Bi2Sb2STe5 (space group R3m, No. 160), [11-20] axis strained uniaxially by +2% | HSE06+D3 | cell length c: 60.54 angstrom | D_calc: 6.894 g/cc | average distance from each atom to its closest neighbor: 2.974 angstrom | shortest Bi nearest-neighbour distance: 2.739 angstrom | longest Bi bond length in the first coordination shell: 3.212 angstrom | average transverse strain: -0.671 %
TaVSi6C8 (space group Pm), +3% uniaxial strain along [100] | PBEsol+DMFT | maximum long-time d-shell magnetic moment in the paramagnetic phase: 0.415 μ_B | largest unscreened (instantaneous) d-shell local moment: 1.736 μ_B | quasiparticle mass enhancement factor m*/m_b: 1.203
Zr2Nb4TaMoGe4 (space group I4mm, No. 107) | optB88-vdW | N(E) within ~0.4 eV of E_F: 0.566 states/eV per atom
YW4Cu3O12 (space group Im-3, No. 204) | PBEsol | cell volume per atom: 10.7 Å3/atom